Relaxed structures from a DFT study of La on Al's site next to interstitial O in Al2O3 (R-3c)

They can include metastable forms and reference structures, such as a clean host or a free molecule. Learned potentials proposed many of the starting structures, and made any amorphous part.

A periodic cell (Al75LaO115, charge -2), relaxed in r2SCAN:
191
Lattice="4.7594 10.9914 -4.332 7.1392 -9.6175 -4.332 -11.8986 -1.3739 -4.332" pbc="T T T"
O -0.724 -1.477 -11.962
O 1.689 0.127 -11.88
O -0.9 1.371 -11.935
Al -0.008 -0.019 -11.066
Al 0.016 -2.772 -10.643
Al -2.382 1.359 -10.584
Al 2.376 1.359 -10.573
O -1.638 -2.844 -9.751
O 0.724 -1.268 -9.757
O -1.456 -0.011 -9.753
O -4.03 1.285 -9.765
O 0.727 1.258 -9.763
O 5.485 1.266 -9.756
O 3.106 2.83 -9.757
O -1.653 2.86 -9.768
O 0.919 4.1 -9.76
O -1.662 -5.386 -9.732
O -3.848 -4.128 -9.732
O 0.936 -4.135 -9.727
O 3.122 -2.854 -9.734
O 5.481 -1.253 -9.75
O -4.035 -1.247 -9.749
O 3.304 -0.006 -9.749
O -3.833 4.118 -9.746
O -1.643 5.379 -9.741
Al -4.771 -5.473 -8.883
Al -0.005 -5.492 -8.908
Al 2.367 -1.381 -8.899
Al 7.123 -1.363 -8.895
Al -0.002 2.736 -8.919
Al 4.756 2.741 -8.905
Al -4.762 2.752 -8.912
Al -2.345 6.87 -8.9
Al -2.388 -1.38 -8.829
Al -4.755 -8.222 -8.41
Al -2.365 -4.123 -8.425
Al 2.352 -4.121 -8.413
Al -4.745 -0.008 -8.427
Al -0.005 -0.011 -8.413
Al 4.738 0.003 -8.411
Al 9.463 -0.036 -8.43
Al -2.373 4.143 -8.432
Al 2.374 4.094 -8.419
Al -4.757 8.18 -8.268
O -0.749 1.524 -7.657
O -0.908 -9.621 -7.603
O -3.1 -8.364 -7.605
O -5.494 -6.763 -7.565
O -0.734 -6.798 -7.605
O -3.3 -5.5 -7.566
O 1.467 -5.531 -7.594
O -0.698 -4.287 -7.625
O -5.496 -4.246 -7.565
O 3.993 -4.22 -7.565
O -3.101 -2.661 -7.627
O 1.645 -2.645 -7.589
O 6.379 -2.631 -7.577
O -5.57 -1.454 -7.59
O 3.834 -1.392 -7.598
O -7.427 -0.091 -7.586
O -3.126 -0.082 -7.631
O 1.655 -0.112 -7.594
O 6.373 -0.099 -7.578
O -5.428 1.524 -7.584
O 4.021 1.491 -7.585
O 8.788 1.489 -7.579
O 1.449 2.741 -7.59
O 6.217 2.744 -7.588
O -3.295 2.791 -7.6
O -5.486 4.015 -7.581
O -0.734 4.026 -7.601
O 4.04 4.009 -7.608
O 8.795 4.006 -7.587
O -3.101 5.616 -7.574
O 1.636 5.582 -7.586
O -0.929 6.872 -7.584
O -3.086 8.155 -7.583
O -0.915 -1.365 -7.534
O 8.509 -1.323 -7.492
O -7.834 5.566 -7.503
O -5.639 6.84 -7.495
Al 9.529 -2.673 -6.753
Al -2.411 1.396 -6.845
Al 4.742 5.492 -6.753
Al -7.137 -6.881 -6.741
Al -2.373 -6.882 -6.743
Al 2.38 -6.877 -6.733
Al -4.665 -2.776 -6.745
Al 0 -2.81 -6.691
Al 4.747 -2.743 -6.738
Al -7.047 1.445 -6.725
Al 2.373 1.374 -6.669
Al 7.138 1.37 -6.741
Al -4.751 5.486 -6.715
Al -0.019 5.494 -6.74
Al -2.354 9.631 -6.727
Al 0.006 -5.511 -6.259
Al -7.003 -1.362 -6.271
Al 2.371 -1.39 -6.268
Al -9.576 2.841 -6.262
Al -4.737 2.777 -6.262
Al -0.028 2.754 -6.28
Al 4.749 2.759 -6.265
Al 7.143 6.83 -6.252
Al 2.399 -9.621 -6.248
Al -4.755 -5.507 -6.25
Al 4.718 -5.466 -6.248
Al 7.142 -1.371 -6.234
Al -2.38 6.877 -6.243
Al 2.32 6.859 -6.223
Al -2.235 -1.379 -5.995
O -1.512 -2.999 -5.625
O -8.732 -1.381 -5.568
O -1.686 0.341 -5.604
O 0.731 -1.528 -5.454
O 3.18 0.061 -5.484
O -8.631 1.349 -5.519
O 0.838 1.336 -5.506
O 3.1 2.711 -5.476
O 3.106 -8.128 -5.406
O 0.921 -6.888 -5.421
O 5.666 -6.866 -5.41
O -1.649 -5.677 -5.425
O 3.1 -5.613 -5.401
O 7.834 -5.591 -5.359
O 0.758 -4.068 -5.447
O -8.735 -4.046 -5.396
O -4.033 -4.033 -5.403
O 5.474 -4.009 -5.399
O 3.299 -2.756 -5.405
O -6.182 -2.746 -5.403
O -3.976 -1.484 -5.38
O 5.499 -1.506 -5.413
O -6.355 0.134 -5.372
O -3.862 1.421 -5.416
O 5.707 1.381 -5.442
O -6.409 2.647 -5.425
O -1.664 2.731 -5.423
O -4.032 4.246 -5.413
O 5.489 4.24 -5.415
O 0.702 4.257 -5.439
O -1.488 5.511 -5.411
O 3.306 5.487 -5.44
O 0.647 6.746 -5.429
O 5.478 6.769 -5.416
O 0.896 9.624 -5.409
O 2.843 8.083 -5.053
Al 4.635 8.319 -4.819
Al -0.112 -0.021 -4.711
Al 4.746 -8.251 -4.563
Al -2.35 -4.179 -4.587
Al 2.339 -4.124 -4.574
Al -9.492 -0.015 -4.554
Al -4.72 0.022 -4.555
Al 4.821 -0.014 -4.626
Al -2.395 4.162 -4.564
Al 2.36 4.174 -4.622
Al -2.375 1.433 -4.153
Al 2.375 -6.879 -4.089
Al -4.74 -2.752 -4.081
Al 4.745 -2.753 -4.084
O -1.316 -1.261 -4.129
Al -7.107 1.362 -4.085
Al -0.012 5.522 -4.085
Al 4.75 5.53 -4.084
Al -0.056 -2.596 -3.826
La 2.332 1.306 -3.526
O -0.942 -4.161 -3.275
O 4.017 -1.237 -3.26
O -3.319 0.062 -3.252
O -0.722 1.255 -3.285
O 3.812 4.105 -3.265
O 1.658 5.525 -3.278
O 1.652 -5.418 -3.235
O 3.849 -4.139 -3.243
O -3.124 -2.899 -3.217
O 1.687 -2.937 -3.212
O -5.472 -1.263 -3.243
O 1.111 -0.482 -3.217
O -5.489 1.269 -3.231
O -3.113 2.875 -3.242
O 1.412 3.228 -3.228
O -0.987 4.179 -3.226
Al -2.306 -1.361 -2.58
Al -0.131 2.789 -2.389
Al 2.412 -1.487 -2.301
O -0.557 -1.909 -2.177
Al -0.005 -0.162 -1.775
O 0.773 1.453 -1.169
O -1.691 -0.097 -1.076
O 1.14 -1.317 -0.862
